With r2SCAN+rVV10, we obtain for an O atom (in H5HfO3Si; bonded to H and Hf; accepting an H bond from O; one of 2 alike) of the adsorbed product of the step Hf-O-H* + SiH3(NiPr2) → Hf-O-SiH3* + HNiPr2 (earlier: HfCl4 binds at O-H and loses Cl as HCl, then H2O replaces the grafted group's Cl with OH, releasing HCl (three times)) on OH-terminated α-cristobalite SiO₂(101) bearing 4.9 single Si–OH groups per square nanometer (at a coverage of 0.61/nm²) (remark: the product may have lower forms) an oxygen–hydrogen bond length of 0.96 Å, an oxygen–hafnium bond length of 1.98 Å, a d(H···A) of the H-bond accepted from O of 1.79 Å and a height above the topmost non-hydrogen atom of the adsorbate-free surface of 1.4 Å. With hybrid DFT (HSE06), we obtain for Ti on the Hf site (TiHf) in m-HfO₂ (charge -1, spin 1/2, about C1 symmetry, nucleus: O with 2 Hf at 2.02 to 2.04 Å and 1 Ti at 2.06 Å, 2.06 Å from the atom with the most spin) an oxygen-17 hyperfine interaction tensor eigenvalue closest to zero of 0.77 MHz, an oxygen-17 hyperfine interaction tensor eigenvalue with the middle absolute value of 3.67 MHz, a principal component of A(¹⁷O) with the largest absolute value of 4.21 MHz and a core correction A_1c to the ¹⁷O Fermi-contact hyperfine coupling of -1.01 MHz. Calculations on Ru(CH2C(CH)CH2) adsorbed on Al-terminated RuAl(100) precovered with 1.9 tmm per nm² (1.07 nm² cell, tmm: trimethylenemethane) with rev-vdW-DF2 (remark: this method missed its lab check on clean surfaces) yield a formation energy relative to Ru(s), CH₄(g) and H₂(g) of 4.77 eV and a change in E_ads with respect to the pristine surface (positive = less strongly bound) of -0.18 eV. With scalar-relativistic LDA, we obtain for an isolated pair of neutral Be and Os atoms (lowest electronic state found, relative to the separate atoms) (remark: not checked against measurements; lacks spin-orbit coupling, which matters here) an interatomic potential at 0.7 Å of 155.0 eV, an interatomic potential at 0.8 Å of 91.21 eV, an interatomic potential at 0.9 Å of 54.06 eV, an interatomic potential at 1 Å of 32.49 eV, an interatomic potential at 1.1 Å of 19.49 eV and an interatomic potential at 1.2 Å of 11.36 eV. With ωB97M(2)//PBE0-D3(BJ), we obtain for the gas-phase reaction MnCp2 + H2O → MnCp(OH) + CpH (remark: not checked against measurements; the saddle lies below the separated products; a ground state's spin is unsure; the barrier from the reactants' complex may be much higher) a one-step barrier height in enthalpy at 298 K with respect to the free reactants of 39.1 kJ/mol. Calculations on gaseous CuCl2 (name: copper dichloride) with CCSD(T)//ωB97X-D3(BJ) yield a vertical ionization potential of 11.08 eV. With r2SCAN+rVV10, we obtain for SiMe3(NMe2) adsorbed on a free monolayer of h-BN (molecular adsorbate, areal density 0.74 nm⁻²) an adsorbate charge state from Bader charge analysis (net charge, electron gain negative) of 0.00 e and a change in vacuum level on adsorption of -0.09 eV. With hybrid DFT (HSE06), we obtain for C_O defect near the interface between amorphous Al₂O₃ and the amorphous InGaZnO₄ beneath it (a-InGaZnO₄ side of interface 1, d = 2.8 Å) (remark: one site in one model; shallow levels aren't counted; includes a wider rearrangement of the stack) an only stable charge state within the gap of amorphous InGaZnO₄ of 4 e. Calculations on an O atom (bonded to 2 In and 1 Ga; 3.29 Å from the defect) at an O vacancy (charge 0; the missing O was bonded to 2 Ga and 1 Zn; nearest metals Zn at 1.4 Å, Ga at 1.7 Å, Ga at 2.8 Å, Ga at 3.6 Å and In at 3.7 Å) in low-density a-InGaZnO₄ model with ρ = 5.24 g·cm⁻³ with LAK on r2SCAN geometries (remark: such values missed their lab check; a learned potential made the glass) yield a nuclear quadrupole coupling constant C_Q of ¹⁷O of 4.27 MHz. Calculations on a free-standing (101) film of 5 cation layers cut from monoclinic (P21/c) Hf0.5Zr0.5O2 (Hf and Zr in alternate planes, bare) with r2SCAN+rVV10 (remark: not checked against measurements) yield a surface energy per unit area (mean of both faces) of 2.0 J/m², an energy with respect to the bulk monoclinic (P21/c) phase of 1024.2 meV per cation and an absolute vacuum-level difference between the two surfaces of 0.70 eV. Calculations on Li on In's site in zinc-blende InP (space group F-43m) (in its lowest form at each charge) with hybrid DFT (HSE06) yield a (-/2-) double acceptor level above the valence band of 0.31 eV, a shift per unit pressure of the (-1/-2) defect level measured from the valence band edge, E_T − E_V of -18 meV/GPa and a pressure dependence of the (-1/-2) level depth below E_C, d(E_C − E_T)/dP of 107 meV/GPa. With r2SCAN+rVV10//rev-vdW-DF2, we obtain for the reaction SiH4* → SiH3* + H* on Ni/Si-terminated NiSi(111) precovered with 1.9 (Cp) per nm² (in-plane cell area 1.54 nm²) (remark: not checked against measurements) a ΔE_rxn (species adsorbed separately) of -1.44 eV. With CCSD(T)//ωB97X-D3(BJ), we obtain for the gas-phase dissociative electron attachment e⁻ + Se(NH2)(NEtMe) → Se(NH2) + NEtMe⁻ (remark: not checked against measurements) a thermodynamic threshold (T = 0 K) of 1.40 eV. Calculations on the isolated neutral Ga–Ag diatomic system (lowest electronic state found, relative to the separated-atom limit) with scalar-relativistic LDA (remark: not checked against measurements) yield an interatomic potential at 0.3 Å of 9045.8 eV, an interatomic potential at 0.35 Å of 6044.2 eV, an interatomic potential at 0.4 Å of 4214.7 eV, an interatomic potential at 0.45 Å of 3041.5 eV, an interatomic potential at 0.5 Å of 2171.3 eV and an interatomic potential at 0.6 Å of 1148.4 eV. Calculations on the reaction 2 Ni(dmap)2(g) + 2 SiHCl3(g) → Ni2Si(s) + 4 CH3N(CH3)CH2C(CH3)O(g) + SiCl4(g) + 2 H2(g) + 2 HCl(g) (dmap: 1-dimethylamino-2-propoxide) with ωB97M-V with measured sublimation enthalpies and rev-vdW-DF2's formation energy of the solid (remark: this method missed its lab check) yield a reaction enthalpy at 298 K of 1.21 eV. With ωB97X-D3(BJ), we obtain for the gas-phase addition MoOCl3 + HCl → Mo(OH)Cl4 a reaction entropy ΔS_r (298 K, 1 bar) of -149.2 J/(mol K) and a ZPE correction to ΔH_rxn of 12.6 kJ/mol. With B2GP-PLYP-D3(BJ)//ωB97X-D3(BJ), we obtain for scission of the bond to H in gaseous CH₂FCH=CH₂ yielding CHFCHCH₂ (parent molecule: 3-fluoropropene) (remark: not checked against measurements) an energy required to break the bond at T = 0 K of 3.50 eV. Calculations on the attack of HF in water that breaks the Si-Si bond of Si(GeH₃)(SiH₃)(OH)-SiH₃ (a model cluster for SiGe) (plus 3 explicit H2O, etchant conc. 1 M, proceeding associatively) with PBE0-D3(BJ)/SMD//B3LYP-D4 (remark: this method missed its lab check; the change with temperature is unreliable) yield a log10 of the per-bond transition state theory rate in s⁻¹ at 80 °C in 1 M etchant of -2.5. With PBEsol on r2SCAN+rVV10 geometries, we obtain for Ge-substituted rutile TiO₂ (1 Ge_Ti per 8-f.u. cell) ((101) layer strained to match RuO₂ in plane, space group P1̄, indexed on the ideal rutile cell) (remark: this method missed its lab check) an aa component of the electronic dielectric tensor of 7.06, a high-frequency dielectric constant along b of 6.87 and a high-frequency dielectric constant along c of 8.19. With ωB97X-D3(BJ), we obtain for gaseous IrO2Br (name: bromodioxoiridium) a ZPVE of 0.192 eV. With DFT (r2SCAN), we obtain for Sn on the Ga site (SnGa) in beta-Ga₂O₃ (space group #12) (4i site, CN = 6 (O), mean d = 2.00 Å) a shortest Sn–O separation, defect charge +1 of 2.02 Å and a Sn displacement from the ideal lattice site, charge state +1 of 0.01 Å. With HSE06 on r2SCAN+rVV10 geometries, we obtain for Hf₀.₅Zr₀.₅O₂ with the monoclinic P21/c structure and 6.25% cationic substitution by Si (ε_xx = ε_yy = -1% referred to the polar phase's (111) plane, this phase's own lowest-energy orientation, one SQS realization, Hf₁₅Zr₁₅Si₂O₆₄) (remark: not checked against measurements; the monoclinic phase is strongly distorted) a total energy difference with respect to the Pca2_1 ferroelectric film of -33.0 meV per formula unit. Calculations on an interstitial Mn atom (Mnᵢ) in α-N₄Si₃ (space group #159) with r2SCAN with HSE06 band edges (remark: a lower state may be missing) yield an E_ZPL (hole capture, initial charge +1) of 3.36 eV, a Franck–Condon shift for hole capture at charge +1 of 0.66 eV, an average vibrational quantum for hole capture by a center of charge +1 of 78 meV, a Huang–Rhys factor (lower bound) for hole capture in the +1 charge state of 8.5, a classical energy barrier for hole capture by multiphonon emission at charge +1 of 2.75 eV and an emission FWHM at 300 K for hole capture in charge state +1 of 0.56 eV. Calculations on S at the fcc Cu Σ9 (221)[11̄0] symmetric tilt GB (solute at the Cu site with the most free volume, 1 atom per 0.77 nm²) with DFT (r2SCAN) (remark: this method missed its lab check) yield an energy change on moving the solute from a substitutional site in bulk Cu to the segregation site of -0.57 eV.